DFT results

crystal & symmetry & case & theory & remark & result & measured \\
\hline
COH(ads) → CO(ads) + H(ads) on the Ni(111) surface & - & - & rev-vdW-DF2 & this method missed its lab check & activation barrier from the adsorbed reactant 0.97 eV & - \\
coherent periodic TiO$_{2}$/SiO$_{2}$ multilayer in the anatase structure with (100)-oriented layers & - & 1 and 1 cation planes in turn, stress-free, space group P21/m, the ideal anatase cell's axes & DFT (LDA) & the same calculation in r2SCAN+rVV10 missed its lab check & soft-mode frequency along a 432 cm-1; soft-mode frequency along b 416 cm-1; soft-mode frequency along c 511 cm-1; soft-mode share of the ionic permittivity along a 0.42; soft-mode share of the ionic permittivity along b 0.21; soft-mode share of the ionic permittivity along c 0.76 & - \\
interstitial H near the interface of monoclinic ZrO2(001) on amorphous SiO2 & - & 0.9 Å into the amorphous SiO2 from interface 1, bonded to 1 O at charge +1, bonded to 1 Si at charge -1 & hybrid DFT (HSE06) & one site in one model; one charge is only metastable; the H stays a proton, with its electrons on the stack's own atoms; its depth differs with its charge; this method missed its lab check; includes rebonding & vertical level above valence band of monoclinic ZrO2 (charge 0 to +1) 3.75 eV; relaxation energy after the vertical transition (charge 0 to +1) 1.70 eV; mass-weighted displacement ΔQ between the charge states (+1/0) 13.8 amu^½ Å & - \\
amorphous indium gallium zinc oxide with an atomic ratio of In:Ga:Zn = 2:1:2 & - & O atom (bonded to 3 In; 3.28 Å from the defect) at an O vacancy (charge +2; the missing O was bonded to 3 In and 1 Zn; nearest metals In at 2.1 Å, Zn at 2.1 Å, In at 2.3 Å, In at 2.7 Å and In at 3.3 Å) & DFT (r2SCAN) & not checked against measurements; a learned potential made the glass; without the cell's charged background, about 0.2 eV higher per unit of positive charge; with the core hole its sign may differ & initial-state O 1s binding-energy shift (relative to its element's mean in the defect-free film) -0.01 eV; initial-state O 1s binding-energy shift (relative to the same atom without the defect) 0.06 eV & - \\
gas-phase ion-pair formation e⁻ + RuCpH(CO) → RuCp(CO)⁺ + H⁻ + e⁻ & - & - & PBE0-D3(BJ)//ωB97X-D3(BJ) & not checked against measurements & thermochemical threshold energy at 0 K 8.80 eV & - \\
gas-phase reaction Sc(vinyl)3 → Sc(vinyl)2 + vinyl & - & - & a collision-limit estimate on r2SCAN-D4//PBE0-D3(BJ) & not checked against measurements & log10 of an upper bound on the high-pressure rate constant in s⁻¹ (200 °C) -17.6; log10 of an upper bound on the high-pressure rate constant in s⁻¹ (300 °C) -11.2; log10 of an upper bound on the high-pressure rate constant in s⁻¹ (400 °C) -6.8 & - \\
antipolar orthorhombic (Pbca) Hf0.5Zr0.5O2 & - & clamped to the polar phase's (111) plane at -1% biaxial strain, in its own lowest orientation, one quasi-random Hf16Zr16O64 cell & DFT (r2SCAN) & not checked against measurements & theoretical band gap 4.5 eV & - \\
clean (110) surface of tungsten & - & reaction [S]* + Hf(OtBu)4 → OtBu* + [S]Hf(OtBu)3* (Hf(OtBu)4 = tetrakis(tert-butoxo)hafnium) at a full inhibitor layer of butanethiol (bound by BuSH → C4H9* + S* + ½ H2; 2.7 per nm²), less one molecule per cell,, in-plane cell area 1.48 nm², pressure of the gas 10 Pa & transition-state theory on optB88-vdW//r2SCAN+rVV10 & not checked against measurements; from a constrained structure, not a true saddle; with estimated vibrations & log10 of the rate constant of the reaction from the adsorbed state in s⁻¹ (250 °C) -1.9 & - \\
dissociative electron capture by Mg(CF$_{3}$)Cl in the gas phase giving MgCl + CF$_{3}$⁻ & - & - & B2GP-PLYP-D3(BJ)//ωB97X-D3(BJ) & not checked against measurements & thermochemical threshold energy at 0 K 1.03 eV & - \\
bare NiSi (010) substrate (Pnma axes, b < a, c) & - & surface Ni atom (bonded to 5 Si, and to Al of the adsorbate; 0.1 Å below the adsorbate-free surface's top heavy atom) beside reacted AlMe2Cl (split into CH3AlCl (on Ni and Si) and CH3 (on Si)), adsorbate coverage of 0.89 per nm² & RPBE ΔSCF on r2SCAN+rVV10 geometries & its lab check passed, but had no case like this; the thin slab distorts; the surface is metastable, as it has a lower form; other products may be lower & core-level Ni 2p3/2 binding-energy shift (relative to the substrate's own line) -0.43 eV & - \\
second transition state in the aqueous cleavage of the Ge-Ge bond of GeH3-GeH3 (a cluster model of germanium) by OH⁻ & - & 3 further explicit waters, etchant at 1 mol/L, direct path with no adduct; at this point: H transfer & ωB97M-V/SMD//B3LYP-D4 & - & intrinsic atomic orbital charge on the central Ge 0.78 e; intrinsic atomic orbital charge on the leaving Ge -0.04 e & - \\
thermal ALD of MoSi2 on Si-terminated hexagonal MoSi2(10-11) from MoO2Cl2, then SiHCl3, then H2 & - & doses: 10 Pa for 2 s then 100 Pa for 10 s then 100 Pa for 10 s, with 5 s purges & a mean-field microkinetic model on r2SCAN+rVV10//rev-vdW-DF2 (worse than guessing on published processes) & this model missed its lab check; some by-products' volatility is assumed; saturation is unsure, as dense layers rebuild the surface; no growth of MoSi2, with solid SiO2 favoured; that may be false, as this functional puts deposition too far uphill & net Mo growth per cycle (100 °C) 0.00 atoms/nm²; net Si growth per cycle (100 °C) 0.00 atoms/nm²; net Mo growth per cycle (200 °C) 0.00 atoms/nm²; net Si growth per cycle (200 °C) 0.00 atoms/nm²; net Mo growth per cycle (300 °C) 0.00 atoms/nm²; net Si growth per cycle (300 °C) 0.00 atoms/nm² & - \\
Al adatom on free-standing h-BN monolayer containing a four-atom nanopore (one N and its three nearest neighbours) with O in place of its 6 rim atoms & - & - & HSE06+rVV10 on r2SCAN+rVV10 geometries & not checked against measurements & barrier to pass through the sheet from where it lands 0.45 eV & - \\
baddeleyite-type HfO$_{2}$ & - & interstitial Mg atom & DFT (r2SCAN) & the guest may have taken a host atom's site; this charge state isn't settled & Bader charge of the Mg atom (defect charge -2) 1.74 e & - \\
BeO & Fm-3m & - & HSE06 on r2SCAN+rVV10 geometries & the rock-salt cell is probably only metastable; the structure is a saddle, not a minimum & theoretical band gap 10.3 eV & BeO (P63mc): band gap = 10.6 eV \\
bare Co(0001) & - & surface Co atom (bonded to 9 Co, and to Si of the adsorbate; 0.1 Å below the adsorbate-free surface's top heavy atom) beside reacted Si(nPr)Cl3 (split into C3H7ClSi (on Co) and 2 × Cl (on Co)), coverage 1.19 per nm² & PBEsol ΔSCF on r2SCAN+rVV10 geometries & its lab check passed, but had no case like this; other products may be lower; about the mean of a spin-split line & core-level Co 2p3/2 binding-energy shift (relative to the substrate's own line) 0.01 eV & - \\
wurtzite InN & P63mc & H on N's site, charge +2, no free-carrier scattering, 1e20 defects/cm³, averaged over directions & r2SCAN + T-matrix and Boltzmann transport & this method missed its lab check on dopants that give free carriers; rough, as an atom is too loosely held to be harmonic & lattice thermal conductivity at 300 K (with only the defect's mass change) 116 W/(m K) & - \\
Mg-doped Σ17(410)[001] symmetric tilt grain boundary in fcc Cu & - & areal solute density 1/0.79 nm⁻² & DFT (r2SCAN) & not checked against measurements & free-surface segregation energy from a substitutional site in bulk Cu (negative if bound) (solute left where the cleavage finds it) -0.81 eV & - \\
amorphous InGaZnO4 of low density (4.75 g/cm³) & - & Zn atom (bonded to 4 O at 1.91 to 2.06 Å), defect-free, quenched sample 5 & r2SCAN with semicore states & such values missed their lab check; a learned potential made the glass & quadrupole coupling C_Q of ⁶⁷Zn -20.8 MHz & - \\
reaction Hf(NH$_{2}$)$_{3}$(g) + e⁻ → Hf(NH$_{2}$)$_{2}$⁻(g) + NH$_{2}$(g) & - & - & B2GP-PLYP-D3(BJ)//ωB97X-D3(BJ) & not checked against measurements & thermochemical threshold energy at 0 K 4.22 eV & - \\
gaseous Y(vinyl)Cl2 & - & name: dichloro(vinyl)yttrium & ωB97X-D3(BJ) & - & zero-point energy 1.156 eV; lowest harmonic wavenumber 33 cm-1; highest harmonic wavenumber 3197 cm-1 & - \\
bare TiN(100) surface & - & reaction SiMe3Cl → C3H8ClSi* + H* (by C-H scission, with the H going to the surface's N; SiMe3Cl = chlorotrimethylsilane), in-plane cell area 1.16 nm², pressure of the gas 10 Pa & transition-state theory on optB88-vdW//r2SCAN+rVV10 & r2SCAN+rVV10 missed its lab check on sticking probabilities; its electronic state is in doubt; with estimated vibrations & log10 of the rate constant of the reaction from the adsorbed state in s⁻¹ (250 °C) 2.0 & - \\
Re & P63/mmc & interstitial O at the I2 stacking fault on (0001) & DFT (r2SCAN) & - & Bader charge of O (on the lowest site in the fault) -1.17 e; distance from O to its nearest atom (on the lowest site in the fault) 1.987 Å; Bader charge of O (far from the fault) -1.16 e; distance from O to its nearest atom (far from the fault) 1.931 Å; relaxation volume (far from the fault) 9.8 Å³ & - \\
amorphous gallium zinc oxide with an atomic Ga:Zn ratio of 1:1 & - & O atom (bonded to 3 Ga and 1 Zn at 1.89 to 2.01 Å), sample 2, generated by quenching, no defect introduced & LAK on r2SCAN geometries & such values missed their lab check; a learned potential made the glass & quadrupole coupling C_Q of ¹⁷O 2.70 MHz & - \\